compound, case, theory, remark, result
an O vacancy in a stack of monoclinic HfO2(010) between Mo(110) electrodes, "8.7 Å from the electrode's outer plane at interface 1, in the monoclinic HfO2, at a site bonded to 3 Hf, 9.4×10¹³ per cm²", HSE06, one site in one model, "charge state at the electrode's Fermi level 0.00 e; number of Bader electrons that the electrode gains from the defect 0.00; shortest distance across the vacancy, Hf-Hf 3.28 Å"
N-for-O substitution in the TiN(001)/a-Al2O3/TiN(001) stack (excess O: 5.2 nm⁻²), "site in the amorphous Al2O3 film with 3 Al bonds, 9.0 Å from the electrode's outermost plane at interface 1, 8.6×10¹³ cm⁻²", LAK, one site in one model, charge state at the electrode's Fermi level 0.00 e; number of Bader electrons that the electrode gains from the defect 0.00; Bader charge of the N atom -1.71 e
V_O in an amorphous-HfO2 stack between TiN(001) electrodes, "site in the amorphous HfO2 film with 3 Hf bonds, 7.2 Å from the electrode's outermost plane at interface 2, 8.6×10¹³ cm⁻²", LAK, one site in one model; only metastable here; another charge is nearly as low, charge state at the electrode's Fermi level 1 e; number of Bader electrons that the electrode gains from the defect 0.48
V_O in an W(110)/a-HfO2/W(110) stack with 6.2 extra O atoms per nm², "site in the amorphous HfO2 film with 3 Hf bonds, 9.6 Å from the electrode's outermost plane at interface 1, 8.8×10¹³ cm⁻²", r²SCAN, one site in one model; only metastable here, "charge state at the electrode's Fermi level 0.00 e; number of Bader electrons that the electrode gains from the defect 0.02; shortest distance across the vacancy, Hf-Hf 3.29 Å"
interstitial H in a heterostructure of monoclinic ZrO2(010) between TiN(001) electrodes carrying 5.5 extra O per square nanometre, "in monoclinic ZrO2, 10.9 Å from the outermost electrode plane at interface 1, 9.2×10¹³ cm⁻²", r²SCAN, one site in one model, "charge state at the electrode's Fermi level 1 e; number of Bader electrons that the electrode gains from the defect 0.36; Bader charge of the H atom 0.59 e; length of the H atom's shortest bond, to O 0.980 Å"
oxygen vacancy in a stack of (001)-oriented monoclinic HfO2 between two Ti3AlC(001) electrodes, "in the m-HfO2 dielectric, 7.4 Å from the terminating plane of the electrode at interface 1, first shell of 3 Hf, density per area 7.5×10¹³ cm⁻²", HSE06, one site in one model; includes a false magnetism of the electrode, "charge state at the electrode's Fermi level 0.00 e; number of Bader electrons that the electrode gains from the defect 0.00; shortest distance across the vacancy, Hf-Hf 3.28 Å"
O-site N in an o-phase Hf0.5Zr0.5O2 capacitor with W(001) top and bottom electrodes, "7.5×10¹³ defects/cm² in orthorhombic Hf0.5Zr0.5O2, on sites bonded to 1 Hf and 2 Zr, 9.0 Å from the electrode's outermost atomic layer at interface 2", r²SCAN, one site in one model, "charge state at the electrode's Fermi level -1 e; number of Bader electrons that the electrode gains from the defect -0.20; Bader charge of the N atom -1.66 e; length of the N atom's shortest bond, to Zr 2.01 Å"
Al on Si's site in a stack of amorphous SiO2 between Mo(110) electrodes with 1.8 more O per nm², "site in the amorphous SiO2 film with 4 O bonds, 9.2 Å from the electrode's outermost plane at interface 1, 8.9×10¹³ cm⁻²", r²SCAN, one site in one model, "charge state at the electrode's Fermi level -1 e; number of Bader electrons that the electrode gains from the defect -0.38; Bader charge of the Al atom 2.60 e; length of the Al atom's shortest bond, to O 1.71 Å"
"N substituting for O in a stack of amorphous Al2O3 sandwiched between W(110) electrodes, with 6.2 nm⁻² of excess O", "site in the amorphous Al2O3 film with 3 Al bonds, 8.8 Å from the electrode's outermost plane at interface 1, 8.8×10¹³ cm⁻²", HSE06, one site in one model; includes another atom's leaving its site, "charge state at the electrode's Fermi level -1 e; length of the N atom's shortest bond, to Al 1.84 Å"
"interstitial O in a stack of amorphous SiO2 sandwiched between Ru(0001) electrodes, with an excess of 1.1 O per nm²", "9.4 Å from the electrode's outermost atomic layer at interface 1, in the amorphous SiO2, 10.5×10¹³ cm⁻²", LAK, one site in one model, charge state at the electrode's Fermi level -1 e; number of Bader electrons that the electrode gains from the defect -0.58; Bader charge of the O atom -1.67 e
vacant O site in a stack of non-crystalline SiO2 between TaN(001) contacts with 4.0×10¹⁴ more O atoms per cm², "site in the amorphous SiO2 film with 2 Si bonds, 9.9 Å from the electrode's outermost plane at interface 2, 8.0×10¹³ cm⁻²", LAK, one site in one model, charge state at the electrode's Fermi level 0.00 e; number of Bader electrons that the electrode gains from the defect 0.03
La on Hf's site in a stack of amorphous HfO2 between Ru(0001) electrodes, "9.4 Å from the electrode's outer plane at interface 2, in the amorphous HfO2, at a site bonded to 7 O, 10.5×10¹³ per cm²", HSE06, one site in one model; run without spin, "charge state at the electrode's Fermi level -1 e; number of Bader electrons that the electrode gains from the defect -0.40; length of the La atom's shortest bond, to O 2.36 Å; Bader charge of the La atom 2.24 e"
V_O in an W(110)/a-SiO2/W(110) stack with 1.8 extra O atoms per nm², "site in the amorphous SiO2 film with 2 Si bonds, 8.0 Å from the electrode's outermost plane at interface 2, 8.8×10¹³ cm⁻²", LAK, one site in one model, charge state at the electrode's Fermi level 0.00 e; number of Bader electrons that the electrode gains from the defect 0.05